Computed values

When tetragonal Mo5Si3 ((001) top surface, current along [100], single crystal with fully diffuse surfaces) is calculated with r²SCAN + a Boltzmann size-effect model (remark: not checked against measurements; its bulk resistivity comes from a calculation that missed its lab check), the square-wire resistivity at 295 K (5 nm wide) is 73.2 μΩ cm, the square-wire resistivity at 295 K (10 nm wide) is 55.5 μΩ cm and the square-wire resistivity at 295 K (20 nm wide) is 47.1 μΩ cm.
We ran r²SCAN + a Boltzmann size-effect model on PdAl (P213) ((001) top surface, current in that plane and perpendicular to [100], single crystal with fully diffuse surfaces) (remark: not checked against measurements; its bulk resistivity comes from a calculation that missed its lab check; leaves out conduction by topological surface states) and found that its square-wire resistivity at 295 K (5 nm wide) is 47.5 μΩ cm, its square-wire resistivity at 295 K (10 nm wide) is 31.5 μΩ cm and its square-wire resistivity at 295 K (20 nm wide) is 22.7 μΩ cm.
When B2 OsSi ((111) top surface, current along [10-1], single crystal with fully diffuse surfaces) is calculated with r²SCAN + a Boltzmann size-effect model (remark: not checked against measurements; its bulk resistivity comes from a calculation that missed its lab check), the square-wire resistivity at 295 K (5 nm wide) is 39.4 μΩ cm, the square-wire resistivity at 295 K (10 nm wide) is 22.4 μΩ cm and the square-wire resistivity at 295 K (20 nm wide) is 13.7 μΩ cm.
We ran r²SCAN + a Boltzmann size-effect model on 3C-Ag ((110) top surface, current in that plane and perpendicular to [1-10], single crystal with fully diffuse surfaces) (remark: not checked against measurements) and found that its square-wire resistivity at 295 K (5 nm wide) is 20.6 μΩ cm, its square-wire resistivity at 295 K (10 nm wide) is 11.1 μΩ cm and its square-wire resistivity at 295 K (20 nm wide) is 6.35 μΩ cm.
We ran r²SCAN + a Boltzmann size-effect model on tetragonal CaPd2P2 (I4/mmm, no. 139) ((101) top surface, current along [010], single crystal with fully diffuse surfaces) (remark: not checked against measurements; its bulk resistivity comes from a calculation that missed its lab check) and found that its square-wire resistivity at 295 K (5 nm wide) is 66.6 μΩ cm, its square-wire resistivity at 295 K (10 nm wide) is 49.2 μΩ cm and its square-wire resistivity at 295 K (20 nm wide) is 40.0 μΩ cm.
We ran r²SCAN + a Boltzmann size-effect model on B2 MgAu (Pm-3m) ((111) top surface, current in that plane and perpendicular to [10-1], single crystal with fully diffuse surfaces) (remark: not checked against measurements; its bulk resistivity comes from a calculation that missed its lab check) and found that its square-wire resistivity at 295 K (5 nm wide) is 22.7 μΩ cm, its square-wire resistivity at 295 K (10 nm wide) is 14.3 μΩ cm and its square-wire resistivity at 295 K (20 nm wide) is 9.93 μΩ cm.
When A15 Mo3Si (Pm-3n, no. 223) ((001) top surface, current in that plane and perpendicular to [100], single crystal with fully diffuse surfaces) is calculated with r²SCAN + a Boltzmann size-effect model (remark: not checked against measurements; its bulk resistivity comes from a calculation that missed its lab check), the square-wire resistivity at 295 K (5 nm wide) is 33.4 μΩ cm, the square-wire resistivity at 295 K (10 nm wide) is 22.9 μΩ cm and the square-wire resistivity at 295 K (20 nm wide) is 17.6 μΩ cm.
When ScRu2 (P63/mmc) (averaged over orientations, single crystal with fully diffuse surfaces) is calculated with r²SCAN with spin–orbit coupling + a Boltzmann size-effect model (remark: not checked against measurements; its bulk resistivity comes from a calculation that missed its lab check), the square-wire resistivity at 295 K (5 nm wide) is 97.8 μΩ cm, the square-wire resistivity at 295 K (10 nm wide) is 85.3 μΩ cm, the square-wire resistivity at 295 K (20 nm wide) is 79.4 μΩ cm and the square-wire resistivity at 295 K (50 nm wide) is 76.0 μΩ cm.